When NbV5In2 (I4/mmm) is calculated with r2SCAN-L, the density of states within about 0.4 eV of the Fermi level is 0.840 states/eV per atom and the energy of mixing from Nb3In and V3In in the P4/mmm structure is 28.48 meV/atom. We ran optB88-vdW on HfZrPt2Se4Te4 (C2/m) and found that its density of states within about 0.4 eV of the Fermi level is 0.269 states/eV per atom. When La2Ni8SiGe (Immm) is calculated with r2SCAN+rVV10, the density of states within about 0.4 eV of the Fermi level is 0.598 states/eV per atom. When SrIr2Ge2 (Fmmm) is calculated with r²SCAN, the density of states within about 0.4 eV of the Fermi level is 0.255 states/eV per atom and the highest zone-centre vibration of the computed cell is 245.4 cm⁻¹. We ran r2SCAN+SOC on Ta2Co (I4/mcm) and found that its density of states within about 0.4 eV of the Fermi level is 0.862 states/eV per atom. When HfTiIr2 (Imma) is calculated with PBEsol, the density of states within about 0.4 eV of the Fermi level is 0.710 states/eV per atom, the shear modulus (Hill average) is 65.25 GPa, the Young's modulus (Hill average) is 178.4 GPa, the highest zone-centre vibration of the computed cell is 260.2 cm⁻¹, the energy of mixing from TiIr and HfIr in the Cmmm structure is 22.83 meV/atom and the Poisson's ratio (Hill average) is 0.367. We ran PBEsol on Y2ScPt6Pd3 (C2/m) (biaxial ε∥ = -0.75%, (010) plane) and found that its density of states within about 0.4 eV of the Fermi level is 0.676 states/eV per atom, its energy relative to the unstrained cell is 1.926 meV/atom and its mean in-plane stress, positive in tension is -2.536 GPa. We ran PBEsol on TaNb2V2 (Cmcm) and found that its density of states within about 0.4 eV of the Fermi level is 1.512 states/eV per atom, its highest zone-centre vibration of the computed cell is 239.0 cm⁻¹ and its energy of mixing from Ta3V2 and Nb3V2 in the I4/mmm structure is 4.968 meV/atom. We ran OFR2 on MgYAg2 (P4/mmm) and found that its density of states within about 0.4 eV of the Fermi level is 0.583 states/eV per atom. We ran AM05 on Y6C2NO3 (C2/m) and found that its density of states within about 0.4 eV of the Fermi level is 0.140 states/eV per atom. We ran r²SCAN on BaSr3Cd4In4 (Pm) and found that its density of states within about 0.4 eV of the Fermi level is 0.487 states/eV per atom. When PtAg3 (Pm-3m) is calculated with HSE06, the density of states within about 0.4 eV of the Fermi level is 0.223 states/eV per atom. We ran AM05 on NbAl5 (R-3c) and found that its density of states within about 0.4 eV of the Fermi level is 0.328 states/eV per atom. We ran rMGGAC on VGe (P213) (remark: doubtful: the run may have ended in a false, metastable or unconverged electronic or spin state) and found that its density of states within about 0.4 eV of the Fermi level is 0.545 states/eV per atom. When IrRu (C2/m) is calculated with HSE06, the density of states within about 0.4 eV of the Fermi level is 0.729 states/eV per atom, the highest zone-centre vibration of the computed cell is 233.7 cm⁻¹ and the energy of mixing from Ru and Ir in the P63/mmc structure is -87.99 meV/atom. When CrRh2Sn (I4/mmm) (+1% uniaxial strain along [110]) is calculated with r²SCAN, the density of states within about 0.4 eV of the Fermi level is 0.528 states/eV per atom, the highest zone-centre vibration of the computed cell is 242.9 cm⁻¹, the largest spin moment on one atom is 3.246 μB, the energy relative to the unstrained cell is 1.133 meV/atom and the uniaxial stress, positive in tension is 2.126 GPa. We ran PBEsol on CaLa2Co2 (P2/m) and found that its density of states within about 0.4 eV of the Fermi level is 1.219 states/eV per atom and its highest zone-centre vibration of the computed cell is 177.1 cm⁻¹. We ran HSEsol on Mn6Bi3SeS2 (C2/m) and found that its density of states within about 0.4 eV of the Fermi level is 0.202 states/eV per atom, its spin polarisation near the Fermi level is 4.94 %, its largest spin moment on one atom is 4.531 μB and its energy of mixing from Mn2BiS and Mn2BiSe in the R-3m structure is 2.347 meV/atom. When Ta8Ge3C (P422) is calculated with LDA, the density of states within about 0.4 eV of the Fermi level is 0.521 states/eV per atom. We ran PBEsol on Ti3Mo2Ge3C8 (P3m1) and found that its density of states within about 0.4 eV of the Fermi level is 0.333 states/eV per atom, its shear modulus (Hill average) is 63.28 GPa, its Young's modulus (Hill average) is 170.5 GPa, its elastic constant C11 is 303.5 GPa, its elastic constant C12 is 133.6 GPa and its elastic constant C13 is 112.3 GPa. When ScHfAg (P21/m) is calculated with AM05, the density of states within about 0.4 eV of the Fermi level is 0.894 states/eV per atom. When Sr4Au4Bi3Sb (P-43m) is calculated with r2SCAN+SOC (remark: doubtful), the density of states within about 0.4 eV of the Fermi level is 0.147 states/eV per atom. We ran PBEsol on Sc6SnSiO2 (Fm-3m) and found that its density of states within about 0.4 eV of the Fermi level is 0.899 states/eV per atom, its shear modulus (Hill average) is 44.44 GPa, its Young's modulus (Hill average) is 118.1 GPa, its highest zone-centre vibration of the computed cell is 495.0 cm⁻¹, its energy of mixing from Sc3SnO and Sc3SiO in the Pm-3m structure is 11.21 meV/atom and its Poisson's ratio (Hill average) is 0.329. When Hf3ZrIn2 (P-3m1) is calculated with r²SCAN, the density of states within about 0.4 eV of the Fermi level is 0.900 states/eV per atom, the highest zone-centre vibration of the computed cell is 174.8 cm⁻¹ and the energy of mixing from Zr2In and Hf2In in the P63/mmc structure is 0.855 meV/atom.